Relaxed structures from a DFT study of the etch step (*N)2(*NH)Si(OH) + H2O(g) + H2O(g) → (*N)(*NH)Si(OH)2 + *NH + H2O(g) (H2O breaking the Si-N back bond (to *N), with a second H2O as the proton's relay) on β-Si3N4(0001) with 6.0 NH2 and 6.0 NH per nm²

They can include metastable forms, forms that only their symmetry keeps from distorting, and reference structures, such as a clean host or a free molecule. Many lattices were held, and may come from another functional. Learned potentials proposed many of the starting structures, and made any amorphous part.

A slab (48 H, 68 N, 3 O and 45 Si atoms), relaxed in r2SCAN+rVV10 with the first 60 atoms held:
164
Lattice="13.1581 0 0 -6.5791 11.3953 0 0 0 25" pbc="T T F"
H 10.907 0.976 6
H 6.859 1.361 6
H 1.971 1.461 6
H 4.328 4.775 6
H 0.28 5.159 6
H 8.55 5.26 6
H -2.251 8.573 6
H 6.859 8.958 6
H 1.971 9.058 6
H 4.546 1.866 6.36
H -0.657 2.727 6.36
H 9.269 3.005 6.359
H -2.033 5.664 6.36
H 5.922 6.525 6.36
H 2.689 6.803 6.359
H 4.546 9.463 6.36
H -0.657 10.323 6.36
H -3.89 10.602 6.359
N 8.772 0 7.197
Si 10.487 0.212 7.197
Si 7.731 1.379 7.197
Si 1.52 2.207 7.197
N -0.203 2.392 7.197
N 4.609 2.426 7.197
N 8.752 2.779 7.197
N 2.193 3.798 7.197
Si 3.908 4.011 7.197
Si 1.152 5.177 7.197
Si 8.099 6.006 7.197
N -1.97 6.225 7.197
N 6.376 6.191 7.197
N 2.173 6.577 7.197
N -4.386 7.597 7.197
Si -2.672 7.809 7.197
Si 7.731 8.975 7.197
Si 1.52 9.804 7.197
N -0.203 9.989 7.197
N 4.609 10.023 7.197
N -4.406 10.375 7.197
N 4.386 0 8.649
N 10.985 1.02 8.649
N 1.97 1.372 8.649
N 6.783 1.406 8.649
Si 5.059 1.591 8.649
Si -1.152 2.42 8.649
Si 9.251 3.586 8.649
N -2.193 3.799 8.649
N 4.406 4.818 8.649
N 0.203 5.205 8.649
N 8.549 5.171 8.649
Si -1.52 5.389 8.649
Si 5.427 6.218 8.649
Si 2.672 7.384 8.649
N 4.386 7.597 8.649
N -2.173 8.617 8.649
N 1.97 8.969 8.649
N 6.782 9.003 8.649
Si 5.059 9.188 8.649
Si -1.152 10.017 8.649
Si -3.908 11.183 8.649
N 8.772 0.001 10.128
Si 10.492 0.201 10.103
Si 7.739 1.391 10.1
Si 1.504 2.212 10.09
N -0.221 2.392 10.096
N 4.617 2.414 10.094
N 8.758 2.795 10.095
N 2.192 3.799 10.128
Si 3.912 4.001 10.104
Si 1.157 5.191 10.107
Si 8.083 6.005 10.102
N -1.959 6.211 10.097
N 6.358 6.189 10.097
N 2.182 6.591 10.092
N 8.771 7.596 10.132
Si -2.665 7.795 10.1
Si 7.738 8.986 10.102
Si 1.508 9.805 10.101
N -0.218 9.988 10.093
N 4.62 10.012 10.094
N -4.393 10.384 10.095
N 1.951 1.373 11.534
Si -3.904 11.201 11.546
N 4.39 0 11.647
N 10.983 1.003 11.557
N 6.795 1.417 11.553
Si 5.077 1.59 11.553
Si -1.168 2.405 11.557
Si 9.244 3.605 11.557
N 4.407 4.798 11.562
N 0.221 5.216 11.563
N 8.531 5.18 11.558
Si -1.495 5.383 11.56
Si 5.412 6.204 11.559
Si 2.67 7.399 11.553
N 4.39 7.6 11.643
N -2.173 8.605 11.554
N 1.956 8.974 11.553
N 6.799 9.035 11.561
Si 5.075 9.188 11.557
Si -1.158 10.005 11.553
N -2.194 3.798 11.653
N -0.157 2.391 12.936
N 4.561 2.455 12.933
N 8.746 2.73 12.939
N -2.028 6.249 12.935
N 6.419 6.222 12.939
N 2.177 6.521 12.924
N -0.155 10.016 12.934
N 4.565 10.053 12.939
Si 10.479 0.231 13.027
Si 7.724 1.362 13.015
Si 1.534 2.22 12.982
Si 3.89 4.029 13.033
Si 1.144 5.168 13.05
Si 8.113 6.019 13.016
Si -2.681 7.82 13.012
Si 7.719 8.973 13.026
Si 1.541 9.802 13.018
N -4.39 10.351 12.973
N 8.771 0 13.179
N 2.185 3.786 13.181
N -4.388 7.613 13.178
H 9.509 2.675 13.615
H -2.456 5.618 13.614
H 2.902 6.513 13.642
H 6.068 6.883 13.632
H 4.152 9.419 13.624
H -3.569 10.175 13.565
H -0.493 10.696 13.617
H 4.234 1.821 13.656
H -0.549 2.944 13.694
H 1.935 0.356 14.057
O 2.032 1.318 14.279
N 10.886 1.129 14.441
N 6.725 1.295 14.429
N 4.316 4.907 14.448
N 8.681 5.189 14.424
N -2.245 8.741 14.411
N 6.72 8.91 14.431
N 2.094 8.967 14.423
H 8.371 4.233 14.54
N 0.25 5.234 14.497
H -0.557 5.838 14.541
H -1.26 8.938 14.537
H 6.114 2.083 14.601
H 5.292 5.106 14.616
H 1.766 8.023 14.58
H 6.054 9.66 14.559
H 11.841 1.333 14.702
H 0.178 4.437 15.117
H 10.345 0.88 15.259
H 7.239 1.046 15.265
H 3.839 4.593 15.286
H 8.579 5.716 15.282
H -2.664 8.406 15.269
H 7.224 8.718 15.287
H 2.074 9.511 15.276
H 2.473 2.059 15.729
O -0.175 2.751 16.289
H 0.776 2.72 16.535
O 2.56 2.596 16.555
H -0.615 3.184 17.026
H 2.897 1.984 17.216

A slab (48 H, 68 N, 3 O and 45 Si atoms), relaxed in r2SCAN+rVV10 with the first 60 atoms held:
164
Lattice="13.1581 0 0 -6.5791 11.3953 0 0 0 25" pbc="T T F"
H 10.907 0.976 6
H 6.859 1.361 6
H 1.971 1.461 6
H 4.328 4.775 6
H 0.28 5.159 6
H 8.55 5.26 6
H -2.251 8.573 6
H 6.859 8.958 6
H 1.971 9.058 6
H 4.546 1.866 6.36
H -0.657 2.727 6.36
H 9.269 3.005 6.359
H -2.033 5.664 6.36
H 5.922 6.525 6.36
H 2.689 6.803 6.359
H 4.546 9.463 6.36
H -0.657 10.323 6.36
H -3.89 10.602 6.359
N 8.772 0 7.197
Si 10.487 0.212 7.197
Si 7.731 1.379 7.197
Si 1.52 2.207 7.197
N -0.203 2.392 7.197
N 4.609 2.426 7.197
N 8.752 2.779 7.197
N 2.193 3.798 7.197
Si 3.908 4.011 7.197
Si 1.152 5.177 7.197
Si 8.099 6.006 7.197
N -1.97 6.225 7.197
N 6.376 6.191 7.197
N 2.173 6.577 7.197
N -4.386 7.597 7.197
Si -2.672 7.809 7.197
Si 7.731 8.975 7.197
Si 1.52 9.804 7.197
N -0.203 9.989 7.197
N 4.609 10.023 7.197
N -4.406 10.375 7.197
N 4.386 0 8.649
N 10.985 1.02 8.649
N 1.97 1.372 8.649
N 6.783 1.406 8.649
Si 5.059 1.591 8.649
Si -1.152 2.42 8.649
Si 9.251 3.586 8.649
N -2.193 3.799 8.649
N 4.406 4.818 8.649
N 0.203 5.205 8.649
N 8.549 5.171 8.649
Si -1.52 5.389 8.649
Si 5.427 6.218 8.649
Si 2.672 7.384 8.649
N 4.386 7.597 8.649
N -2.173 8.617 8.649
N 1.97 8.969 8.649
N 6.782 9.003 8.649
Si 5.059 9.188 8.649
Si -1.152 10.017 8.649
Si -3.908 11.183 8.649
N 8.773 0 10.13
Si 10.494 0.2 10.102
Si 7.739 1.39 10.102
Si 1.504 2.212 10.09
N -0.22 2.394 10.092
N 4.616 2.412 10.096
N 8.758 2.794 10.095
N 2.192 3.8 10.129
Si 3.915 4 10.105
Si 1.159 5.191 10.104
Si 8.084 6.007 10.101
N -1.961 6.213 10.095
N 6.36 6.19 10.095
N 2.181 6.592 10.095
N -4.387 7.597 10.131
Si -2.666 7.798 10.101
Si 7.738 8.987 10.102
Si 1.508 9.804 10.102
N -0.217 9.988 10.093
N 4.62 10.011 10.094
N -4.393 10.384 10.096
N 1.95 1.372 11.535
Si -3.904 11.2 11.549
N 4.39 -0.001 11.648
N 10.992 1.002 11.555
N 6.796 1.42 11.556
Si 5.078 1.589 11.557
Si -1.167 2.409 11.551
Si 9.243 3.605 11.557
N -2.195 3.8 11.646
N 4.413 4.795 11.56
N 0.214 5.219 11.56
N 8.534 5.181 11.556
Si -1.505 5.385 11.555
Si 5.415 6.203 11.559
Si 2.671 7.4 11.558
N 4.39 7.598 11.645
N -2.168 8.602 11.555
N 1.954 8.972 11.556
N 6.8 9.034 11.561
Si 5.076 9.187 11.558
Si -1.156 10.005 11.555
N -0.154 2.43 12.927
N 4.558 2.451 12.937
N 8.752 2.73 12.939
N -2.02 6.245 12.941
N 6.426 6.225 12.935
N 2.184 6.52 12.938
N -0.152 10.019 12.937
N 4.563 10.053 12.939
Si 10.48 0.232 13.024
Si 7.726 1.366 13.02
Si 1.54 2.226 12.98
Si 3.903 4.03 13.039
Si 1.149 5.163 13.023
Si 8.117 6.02 13.016
Si -2.676 7.821 13.016
Si 7.722 8.971 13.026
Si 1.543 9.807 13.02
N -4.394 10.352 12.972
N 8.774 0.003 13.181
N 2.195 3.795 13.17
N -4.382 7.612 13.175
H 9.513 2.68 13.618
H -0.5 3.107 13.605
H -2.465 5.615 13.612
H 2.948 6.463 13.615
H 6.074 6.884 13.63
H 4.141 9.42 13.621
H -3.579 10.191 13.577
H -0.49 10.703 13.615
H 4.23 1.824 13.667
H 1.895 0.375 14.076
O 1.989 1.334 14.299
N 10.91 1.142 14.425
N 6.725 1.297 14.428
N 4.322 4.921 14.436
N 8.688 5.192 14.421
N -2.244 8.744 14.411
N 6.721 8.899 14.428
N 2.109 8.976 14.422
N 0.175 5.119 14.463
H -0.548 5.83 14.484
H -1.265 8.956 14.548
H 11.884 1.338 14.608
H 6.099 2.073 14.597
H 8.379 4.238 14.551
H 5.29 5.14 14.619
H 1.818 8.018 14.561
H 6.045 9.641 14.553
H 10.44 0.858 15.274
H 7.218 1.04 15.274
H 3.781 4.75 15.279
H 0.778 5.223 15.281
H 8.615 5.723 15.279
H -2.685 8.443 15.27
H 7.222 8.713 15.287
H 2.075 9.507 15.282
H 1.051 2.074 15.662
H 0.086 3.275 15.675
O 0.53 2.643 16.267
H 1.726 3.849 16.716
O 2.276 4.668 16.75
H 2.302 4.922 17.676

A slab (46 H, 68 N, 2 O and 45 Si atoms), relaxed in r2SCAN+rVV10 with the first 60 atoms held:
161
Lattice="13.1581 0 0 -6.5791 11.3953 0 0 0 25" pbc="T T F"
H 10.907 0.976 6
H 6.859 1.361 6
H 1.971 1.461 6
H 4.328 4.775 6
H 0.28 5.159 6
H 8.55 5.26 6
H -2.251 8.573 6
H 6.859 8.958 6
H 1.971 9.058 6
H 4.546 1.866 6.36
H -0.657 2.727 6.36
H 9.269 3.005 6.359
H -2.033 5.664 6.36
H 5.922 6.525 6.36
H 2.689 6.803 6.359
H 4.546 9.463 6.36
H -0.657 10.323 6.36
H -3.89 10.602 6.359
N 8.772 0 7.197
Si 10.487 0.212 7.197
Si 7.731 1.379 7.197
Si 1.52 2.207 7.197
N -0.203 2.392 7.197
N 4.609 2.426 7.197
N 8.752 2.779 7.197
N 2.193 3.798 7.197
Si 3.908 4.011 7.197
Si 1.152 5.177 7.197
Si 8.099 6.006 7.197
N -1.97 6.225 7.197
N 6.376 6.191 7.197
N 2.173 6.577 7.197
N -4.386 7.597 7.197
Si -2.672 7.809 7.197
Si 7.731 8.975 7.197
Si 1.52 9.804 7.197
N -0.203 9.989 7.197
N 4.609 10.023 7.197
N -4.406 10.375 7.197
N 4.386 0 8.649
N 10.985 1.02 8.649
N 1.97 1.372 8.649
N 6.783 1.406 8.649
Si 5.059 1.591 8.649
Si -1.152 2.42 8.649
Si 9.251 3.586 8.649
N -2.193 3.799 8.649
N 4.406 4.818 8.649
N 0.203 5.205 8.649
N 8.549 5.171 8.649
Si -1.52 5.389 8.649
Si 5.427 6.218 8.649
Si 2.672 7.384 8.649
N 4.386 7.597 8.649
N -2.173 8.617 8.649
N 1.97 8.969 8.649
N 6.782 9.003 8.649
Si 5.059 9.188 8.649
Si -1.152 10.017 8.649
Si -3.908 11.183 8.649
N 8.77 0.015 10.139
Si 10.494 0.215 10.112
Si 7.728 1.403 10.108
Si 1.505 2.212 10.093
N -0.219 2.417 10.11
N 4.598 2.411 10.091
N 8.759 2.797 10.098
Si 3.905 4.002 10.111
Si 1.155 5.196 10.116
Si 8.076 5.99 10.106
N -1.962 6.213 10.092
N 6.351 6.168 10.101
N 2.181 6.596 10.093
N 8.767 7.574 10.134
Si -2.672 7.796 10.096
Si 7.745 8.965 10.092
Si 1.512 9.816 10.096
N -0.212 9.987 10.089
N 4.619 10.022 10.092
N -4.339 10.312 10.063
N 2.186 3.802 10.151
N 1.903 1.255 11.446
Si 2.693 7.427 11.533
N 1.964 8.99 11.548
Si 5.088 9.194 11.546
Si -1.15 9.999 11.548
Si -3.877 11.144 11.511
N 10.998 1.016 11.576
N 6.773 1.456 11.563
Si 5.044 1.598 11.564
Si -1.14 2.425 11.58
Si 9.249 3.604 11.559
N -2.19 3.802 11.646
N 4.37 4.795 11.584
N 8.527 5.172 11.563
N 0.212 5.258 11.583
Si -1.514 5.391 11.555
Si 5.401 6.191 11.563
N 4.406 7.609 11.621
N -2.171 8.602 11.552
N 6.808 9.043 11.551
N -2.179 11.386 11.629
H 1.093 1.19 12.058
N 4.43 2.426 12.927
N 8.756 2.728 12.943
N -2.062 6.246 12.925
N 6.418 6.228 12.933
N 2.242 6.567 12.919
N -0.152 10.013 12.933
N 4.57 10.052 12.931
Si 10.469 0.217 13.028
Si 7.708 1.375 13.02
N -0.222 2.374 13.044
Si 8.109 6.023 13.017
Si -2.693 7.829 13.012
Si 7.716 8.981 13.025
Si 1.543 9.813 13.014
N -4.399 10.359 12.956
Si 3.81 4.016 13.052
Si 1.127 5.294 13.058
N 8.761 0.015 13.17
N -4.395 7.618 13.176
N 2.1 3.901 13.371
H 3.892 1.787 13.516
H 9.493 2.725 13.645
H -2.483 5.615 13.609
H 3.015 6.484 13.581
H 6.065 6.884 13.63
H 4.167 9.415 13.62
H -3.605 10.229 13.593
H -0.486 10.707 13.605
H -0.987 2.382 13.727
H 1.935 0.47 13.924
Si 1.174 2.617 14.044
O 2.084 1.316 14.402
N 6.675 1.304 14.394
N 4.359 4.913 14.425
N 8.668 5.193 14.427
H -0.602 6.189 14.359
N -2.242 8.733 14.408
N 6.718 8.913 14.428
N 2.118 8.996 14.421
N 10.885 1.039 14.502
H 5.916 1.973 14.451
H 5.354 5.065 14.526
N 0.144 5.512 14.482
H 1.843 8.032 14.548
H -1.268 8.973 14.535
H 8.328 4.251 14.565
H 6.052 9.662 14.559
H 11.812 0.958 14.904
H 10.197 0.914 15.233
H 7.102 1.13 15.292
H 3.935 4.625 15.298
H 8.603 5.732 15.281
H 0.73 5.784 15.267
H -2.68 8.453 15.275
H 7.23 8.734 15.283
H 2.048 9.524 15.281
H 0.066 3.839 15.427
O 0.532 2.986 15.514

A slab (46 H, 68 N, 2 O and 45 Si atoms), relaxed in r2SCAN+rVV10 with the first 60 atoms held:
161
Lattice="13.1581 0 0 -6.5791 11.3953 0 0 0 25" pbc="T T F"
H 10.907 0.976 6
H 6.859 1.361 6
H 1.971 1.461 6
H 4.328 4.775 6
H 0.28 5.159 6
H 8.55 5.26 6
H -2.251 8.573 6
H 6.859 8.958 6
H 1.971 9.058 6
H 4.546 1.866 6.36
H -0.657 2.727 6.36
H 9.269 3.005 6.359
H -2.033 5.664 6.36
H 5.922 6.525 6.36
H 2.689 6.803 6.359
H 4.546 9.463 6.36
H -0.657 10.323 6.36
H -3.89 10.602 6.359
N 8.772 0 7.197
Si 10.487 0.212 7.197
Si 7.731 1.379 7.197
Si 1.52 2.207 7.197
N -0.203 2.392 7.197
N 4.609 2.426 7.197
N 8.752 2.779 7.197
N 2.193 3.798 7.197
Si 3.908 4.011 7.197
Si 1.152 5.177 7.197
Si 8.099 6.006 7.197
N -1.97 6.225 7.197
N 6.376 6.191 7.197
N 2.173 6.577 7.197
N -4.386 7.597 7.197
Si -2.672 7.809 7.197
Si 7.731 8.975 7.197
Si 1.52 9.804 7.197
N -0.203 9.989 7.197
N 4.609 10.023 7.197
N -4.406 10.375 7.197
N 4.386 0 8.649
N 10.985 1.02 8.649
N 1.97 1.372 8.649
N 6.783 1.406 8.649
Si 5.059 1.591 8.649
Si -1.152 2.42 8.649
Si 9.251 3.586 8.649
N -2.193 3.799 8.649
N 4.406 4.818 8.649
N 0.203 5.205 8.649
N 8.549 5.171 8.649
Si -1.52 5.389 8.649
Si 5.427 6.218 8.649
Si 2.672 7.384 8.649
N 4.386 7.597 8.649
N -2.173 8.617 8.649
N 1.97 8.969 8.649
N 6.782 9.003 8.649
Si 5.059 9.188 8.649
Si -1.152 10.017 8.649
Si -3.908 11.183 8.649
N 8.771 0.016 10.138
Si 10.495 0.214 10.112
Si 7.729 1.403 10.107
Si 1.504 2.213 10.094
N -0.221 2.412 10.114
N 4.598 2.41 10.091
N 8.76 2.798 10.099
N 2.186 3.799 10.149
Si 3.904 4.002 10.11
Si 1.154 5.195 10.12
Si 8.075 5.99 10.106
N -1.961 6.212 10.093
N 6.35 6.169 10.102
N 2.181 6.593 10.088
N 8.766 7.574 10.135
Si -2.672 7.794 10.096
Si 7.744 8.965 10.092
Si 1.512 9.817 10.096
N -0.212 9.989 10.088
N 4.62 10.022 10.092
N -4.342 10.314 10.064
N 1.891 1.253 11.456
Si 2.687 7.423 11.529
N -2.178 8.608 11.549
N 1.965 8.991 11.544
Si 5.084 9.19 11.546
Si -1.152 10.001 11.545
Si -3.872 11.144 11.509
N 11 1.012 11.579
N 6.777 1.453 11.562
Si 5.05 1.603 11.563
Si -1.148 2.428 11.582
Si 9.248 3.606 11.561
N 4.37 4.794 11.581
N 8.524 5.172 11.564
N 0.218 5.251 11.584
Si -1.502 5.394 11.559
Si 5.398 6.19 11.564
N 4.403 7.607 11.62
N 6.806 9.047 11.552
N -2.178 11.392 11.629
N -2.192 3.805 11.651
H 1.039 1.112 11.996
N 4.441 2.436 12.925
N 8.755 2.723 12.942
N 6.417 6.226 12.932
N -2.065 6.253 12.919
N 2.221 6.566 12.902
N -0.157 10.01 12.93
N 4.562 10.044 12.934
Si 10.462 0.21 13.026
Si 7.709 1.369 13.02
Si 8.108 6.025 13.016
Si -2.694 7.831 13.009
Si 7.714 8.981 13.024
Si 1.536 9.8 13.016
N -4.393 10.357 12.956
N -0.235 2.376 13.055
Si 3.811 4.024 13.054
Si 1.116 5.295 13.09
N 8.756 0.005 13.173
N -4.398 7.621 13.177
N 2.1 3.887 13.364
H 3.925 1.792 13.526
H 9.488 2.726 13.648
H -2.47 5.622 13.611
H 2.941 6.564 13.621
H 6.056 6.87 13.635
H 4.151 9.403 13.615
H -3.591 10.205 13.58
H -0.493 10.696 13.608
H -0.99 2.409 13.747
H 1.984 0.434 13.895
Si 1.195 2.582 13.984
O 2.111 1.287 14.38
N 6.677 1.304 14.397
N 4.353 4.914 14.427
N 8.665 5.195 14.428
H -0.603 6.136 14.444
N -2.249 8.741 14.407
N 6.718 8.921 14.429
N 2.09 8.976 14.427
N 10.881 1.034 14.502
H 5.935 1.989 14.467
N 0.223 5.561 14.517
H -1.268 8.949 14.538
H 8.319 4.255 14.569
H 5.342 5.059 14.568
H 1.744 8.04 14.598
H 6.04 9.659 14.557
H 11.812 0.947 14.887
H 10.202 0.885 15.237
H 0.118 4.814 15.191
H 7.108 1.109 15.289
H 3.863 4.724 15.29
H 8.603 5.736 15.281
H -2.68 8.431 15.268
H 7.224 8.735 15.286
H 2.052 9.535 15.271
O 0.536 2.926 15.488
H 1.013 2.462 16.181

A slab (46 H, 68 N, 2 O and 45 Si atoms), relaxed in r2SCAN+rVV10 with the first 60 atoms held:
161
Lattice="13.1581 0 0 -6.5791 11.3953 0 0 0 25" pbc="T T F"
H 10.907 0.976 6
H 6.859 1.361 6
H 1.971 1.461 6
H 4.328 4.775 6
H 0.28 5.159 6
H 8.55 5.26 6
H -2.251 8.573 6
H 6.859 8.958 6
H 1.971 9.058 6
H 4.546 1.866 6.36
H -0.657 2.727 6.36
H 9.269 3.005 6.359
H -2.033 5.664 6.36
H 5.922 6.525 6.36
H 2.689 6.803 6.359
H 4.546 9.463 6.36
H -0.657 10.323 6.36
H -3.89 10.602 6.359
N 8.772 0 7.197
Si 10.487 0.212 7.197
Si 7.731 1.379 7.197
Si 1.52 2.207 7.197
N -0.203 2.392 7.197
N 4.609 2.426 7.197
N 8.752 2.779 7.197
N 2.193 3.798 7.197
Si 3.908 4.011 7.197
Si 1.152 5.177 7.197
Si 8.099 6.006 7.197
N -1.97 6.225 7.197
N 6.376 6.191 7.197
N 2.173 6.577 7.197
N -4.386 7.597 7.197
Si -2.672 7.809 7.197
Si 7.731 8.975 7.197
Si 1.52 9.804 7.197
N -0.203 9.989 7.197
N 4.609 10.023 7.197
N -4.406 10.375 7.197
N 4.386 0 8.649
N 10.985 1.02 8.649
N 1.97 1.372 8.649
N 6.783 1.406 8.649
Si 5.059 1.591 8.649
Si -1.152 2.42 8.649
Si 9.251 3.586 8.649
N -2.193 3.799 8.649
N 4.406 4.818 8.649
N 0.203 5.205 8.649
N 8.549 5.171 8.649
Si -1.52 5.389 8.649
Si 5.427 6.218 8.649
Si 2.672 7.384 8.649
N 4.386 7.597 8.649
N -2.173 8.617 8.649
N 1.97 8.969 8.649
N 6.782 9.003 8.649
Si 5.059 9.188 8.649
Si -1.152 10.017 8.649
Si -3.908 11.183 8.649
N 8.768 0.019 10.141
Si 10.491 0.215 10.111
Si 7.726 1.407 10.111
Si 1.513 2.216 10.08
N -0.219 2.415 10.112
N 4.607 2.417 10.088
N 8.766 2.799 10.104
N 2.184 3.807 10.145
Si 3.903 4.002 10.11
Si 1.153 5.197 10.12
Si 8.074 5.985 10.108
N -1.962 6.209 10.095
N 6.346 6.163 10.107
N 2.178 6.598 10.092
N 8.761 7.571 10.135
Si -2.677 7.793 10.095
Si 7.742 8.965 10.094
Si 1.513 9.818 10.096
N -0.211 9.982 10.088
N 4.617 10.024 10.092
N -4.338 10.307 10.061
N 1.993 1.272 11.396
Si 2.69 7.428 11.529
N -2.182 8.606 11.547
N 1.967 8.993 11.545
Si -1.146 9.991 11.547
Si -3.865 11.143 11.5
N 10.989 1.017 11.579
N 6.765 1.451 11.56
Si 5.035 1.597 11.559
Si -1.139 2.411 11.59
Si 9.256 3.6 11.573
N 4.351 4.798 11.589
N 0.216 5.241 11.592
N 8.535 5.172 11.566
Si -1.507 5.394 11.564
Si 5.392 6.191 11.57
N 4.404 7.615 11.631
N 6.802 9.056 11.555
Si 5.08 9.206 11.555
N -2.168 11.377 11.634
N -2.17 3.796 11.688
H 1.283 1.403 12.109
N 4.42 2.436 12.922
N 8.738 2.723 12.945
N 6.415 6.221 12.936
N -2.074 6.259 12.918
N 2.222 6.571 12.904
N -0.16 9.987 12.937
N 4.561 10.08 12.938
Si 10.431 0.243 13.034
Si 7.691 1.37 13.021
N -0.125 2.132 12.993
Si 8.11 6.029 13.016
Si -2.702 7.837 13.008
Si 7.711 8.998 13.026
Si 1.533 9.793 13.02
N -4.404 10.386 12.963
Si 3.779 4.018 13.054
Si 1.103 5.32 13.098
N 8.736 0 13.18
N -4.406 7.632 13.175
H -0.348 1.176 13.274
N 2.053 3.892 13.394
H 3.938 1.787 13.543
H 9.487 2.665 13.636
H -2.477 5.627 13.612
H 2.941 6.57 13.624
H 6.059 6.872 13.635
H 4.182 9.438 13.636
H -3.599 10.225 13.581
H -0.498 10.677 13.611
H 1.989 0.465 13.952
Si 1.162 2.601 14.053
N 6.655 1.301 14.395
N 4.324 4.907 14.427
N 8.674 5.204 14.426
H -0.629 6.165 14.435
N -2.261 8.744 14.409
N 6.715 8.937 14.432
N 2.095 8.973 14.433
N 10.801 1.12 14.475
O 2.073 1.309 14.465
H 5.927 2.002 14.469
H 8.359 4.251 14.55
N 0.195 5.587 14.513
H 5.315 5.055 14.551
H 1.745 8.039 14.607
H -1.281 8.947 14.552
H 6.064 9.695 14.585
H 11.605 1.682 14.707
H 0.095 4.859 15.207
H 10.25 0.885 15.286
H 7.099 1.12 15.285
H 3.847 4.719 15.297
H 8.592 5.732 15.285
H -2.706 8.441 15.265
H 7.222 8.72 15.281
H 2.045 9.535 15.274
O 0.453 2.968 15.518
H 0.87 2.481 16.234

A slab (46 H, 68 N, 2 O and 45 Si atoms), relaxed in r2SCAN+rVV10 with the first 60 atoms held:
161
Lattice="13.1581 0 0 -6.5791 11.3953 0 0 0 25" pbc="T T F"
H 10.907 0.976 6
H 6.859 1.361 6
H 1.971 1.461 6
H 4.328 4.775 6
H 0.28 5.159 6
H 8.55 5.26 6
H -2.251 8.573 6
H 6.859 8.958 6
H 1.971 9.058 6
H 4.546 1.866 6.36
H -0.657 2.727 6.36
H 9.269 3.005 6.359
H -2.033 5.664 6.36
H 5.922 6.525 6.36
H 2.689 6.803 6.359
H 4.546 9.463 6.36
H -0.657 10.323 6.36
H -3.89 10.602 6.359
N 8.772 0 7.197
Si 10.487 0.212 7.197
Si 7.731 1.379 7.197
Si 1.52 2.207 7.197
N -0.203 2.392 7.197
N 4.609 2.426 7.197
N 8.752 2.779 7.197
N 2.193 3.798 7.197
Si 3.908 4.011 7.197
Si 1.152 5.177 7.197
Si 8.099 6.006 7.197
N -1.97 6.225 7.197
N 6.376 6.191 7.197
N 2.173 6.577 7.197
N -4.386 7.597 7.197
Si -2.672 7.809 7.197
Si 7.731 8.975 7.197
Si 1.52 9.804 7.197
N -0.203 9.989 7.197
N 4.609 10.023 7.197
N -4.406 10.375 7.197
N 4.386 0 8.649
N 10.985 1.02 8.649
N 1.97 1.372 8.649
N 6.783 1.406 8.649
Si 5.059 1.591 8.649
Si -1.152 2.42 8.649
Si 9.251 3.586 8.649
N -2.193 3.799 8.649
N 4.406 4.818 8.649
N 0.203 5.205 8.649
N 8.549 5.171 8.649
Si -1.52 5.389 8.649
Si 5.427 6.218 8.649
Si 2.672 7.384 8.649
N 4.386 7.597 8.649
N -2.173 8.617 8.649
N 1.97 8.969 8.649
N 6.782 9.003 8.649
Si 5.059 9.188 8.649
Si -1.152 10.017 8.649
Si -3.908 11.183 8.649
N 8.77 0.016 10.139
Si 10.494 0.215 10.112
Si 7.728 1.403 10.108
Si 1.505 2.212 10.093
N -0.219 2.417 10.11
N 4.599 2.411 10.091
N 8.759 2.797 10.098
Si 3.905 4.001 10.111
Si 1.155 5.196 10.116
Si 8.076 5.99 10.106
N -1.963 6.212 10.091
N 6.351 6.168 10.101
N 2.181 6.596 10.093
N 8.767 7.573 10.133
Si -2.672 7.796 10.097
Si 7.746 8.965 10.092
Si 1.512 9.816 10.096
N -0.212 9.987 10.089
N 4.62 10.022 10.091
N -4.339 10.312 10.063
N 2.186 3.802 10.15
N 1.905 1.255 11.444
Si 2.693 7.427 11.533
N 1.964 8.99 11.547
Si 5.089 9.194 11.546
Si -1.15 9.999 11.548
Si -3.878 11.144 11.511
N 10.998 1.016 11.577
N 6.773 1.456 11.562
Si 5.044 1.598 11.564
Si -1.14 2.424 11.58
Si 9.25 3.604 11.56
N -2.19 3.802 11.647
N 4.37 4.795 11.584
N 8.527 5.172 11.563
N 0.212 5.258 11.583
Si -1.514 5.391 11.555
Si 5.401 6.191 11.563
N 4.407 7.608 11.621
N -2.172 8.602 11.552
N 6.808 9.043 11.551
N -2.179 11.386 11.63
H 1.101 1.201 12.066
N 4.43 2.426 12.927
N 8.755 2.728 12.943
N -2.062 6.247 12.925
N 6.418 6.227 12.933
N 2.241 6.568 12.919
N -0.152 10.012 12.933
N 4.571 10.052 12.931
Si 10.469 0.216 13.028
Si 7.708 1.375 13.02
N -0.221 2.371 13.044
Si 8.109 6.022 13.017
Si -2.693 7.829 13.012
Si 7.716 8.981 13.025
Si 1.543 9.813 13.014
N -4.4 10.359 12.957
Si 3.81 4.016 13.052
Si 1.126 5.295 13.058
N 8.76 0.015 13.169
N -4.396 7.618 13.176
N 2.099 3.901 13.371
H 3.894 1.787 13.518
H 9.49 2.729 13.647
H -2.479 5.615 13.61
H 3.014 6.484 13.581
H 6.065 6.882 13.63
H 4.167 9.415 13.62
H -3.606 10.228 13.593
H -0.485 10.709 13.604
H -0.986 2.365 13.727
H 1.933 0.472 13.929
Si 1.172 2.619 14.047
O 2.084 1.318 14.406
N 6.676 1.303 14.394
N 4.357 4.913 14.426
N 8.667 5.194 14.428
H -0.599 6.194 14.361
N -2.242 8.733 14.408
N 6.718 8.911 14.428
N 2.119 8.996 14.42
N 10.886 1.038 14.503
H 5.918 1.973 14.458
H 5.352 5.064 14.529
N 0.143 5.513 14.481
H 1.845 8.032 14.548
H -1.269 8.975 14.534
H 8.324 4.254 14.572
H 6.054 9.66 14.565
H 11.81 0.948 14.908
H 10.194 0.921 15.231
H 7.103 1.119 15.291
H 3.932 4.625 15.298
H 8.611 5.736 15.281
H 0.73 5.778 15.269
H -2.681 8.455 15.275
H 7.229 8.723 15.282
H 2.053 9.524 15.28
H 0.059 3.84 15.425
O 0.529 2.989 15.515
